Computed values

At the LDA level, monoclinic ordered Hf0.5Ti0.5NBr0.25Cl0.75 in Pm (remark: doubtful) shows a hole effective mass (harmonic mean over directions) of 0.431 m_e. At the BLYP level, a (001)-oriented film of LaSe (lanthanum monoselenide) (approximately 9 Å thick) shows a DOS within ~0.2 eV of EF of 0.544 states/eV per atom. According to r²SCAN, the (11-20) surface of Ga3PAsSb in P3m1 (8.0 Å film) has a theoretical smallest valence-to-conduction band gap at the same k-point of 1.535 eV. According to GGA-PBEsol, the (11-20) surface of Ga2NAs in P3m1 (7.1 Å film) has an IP of 5.0 eV. At the GGA-PBEsol level, rhombohedral antimony in R-3m shows a DOS within ~0.4 eV of EF of 0.256 states/eV per atom. At the GGA-PBEsol level, a (110)-oriented tetragonal Ru3NbTa2 surface in P4/mmm (8.6 Å thick layer) shows a WF of 4.6 eV. At the EAM (force field) level, cubic FeTa3 in Fm-3m shows a VRH shear modulus G of 44.69 GPa, a Young's modulus (Voigt–Reuss–Hill average) of 123.5 GPa, an enthalpy of mixing ΔH_mix with respect to pure Im-3m tantalum and Im-3m iron of -272.2 meV per atom, an isotropic Poisson ratio (VRH) of 0.381, a polycrystalline longitudinal sound velocity of 3.846 km/s and a polycrystalline transverse sound velocity of 1.684 km/s. According to PBE0@PBE, a (010) slab of orthorhombic Lu2Se3 (lutetium(III) selenide) in Immm (5.5 Å thick layer) has a theoretical smallest valence-to-conduction band gap at the same k-point of 3.669 eV. According to GGA-PBEsol, a neutral Ga vacancy (site 1 of 2) in InGa2AlO6 in R3 (40-atom cell, from the pure elements) has a defect formation enthalpy ΔHf of 9.1 eV. According to PET-OMat-S+D3(BJ) (machine-learned potential), a neutral As-on-I antisite in Cd2AsI in R3m (28-atom cell, from the pure elements) has a defect formation enthalpy ΔHf of 1.8 eV. At the GGA-PBEsol level, a (001)-oriented monoclinic Cu3Co surface in C2/c (7.0 Å thick layer) shows a WF of 4.7 eV. At the r2SCAN+rVV10 level, HfZr in P-6m2 shows a DOS within ~0.4 eV of EF of 0.829 states/eV per atom.